DFT (r2SCAN) gives Y4ZnPdAu2Al8 (Cm, monoclinic) (uniaxially strained by -3% along [001]) an atomic volume of 18.8 Å³ per atom. DFT (r2SCAN) predicts that Ge7SSe5Te (R3m, rhombohedral) has an atomic volume of 23.9 Å³ per atom. MACE-MPA-0 (machine-learned potential) gives Mo2CrRhN (P4/mmm, tetragonal) an elastic constant C44 of 88.95 GPa, a Hill-averaged Poisson ratio of 0.336, a polycrystalline longitudinal sound velocity of 6.380 km/s, an aggregate shear-wave velocity V_S of 3.175 km/s and a Debye temperature from elastic constants of 452.6 K. BLYP predicts that Ca3AsBrCl2 (P4/mmm, tetragonal) has a VRH shear modulus G of 23.14 GPa, a Hill-averaged Young's modulus of 56.75 GPa, an elastic constant C11 of 73.90 GPa, an elastic constant C12 of 13.03 GPa and an elastic constant C13 of 14.37 GPa.